Formula, Method, Energy change on exchange with a surface atom [eV]
Sn monomer on Ag(100), r2SCAN+rVV10, 0.197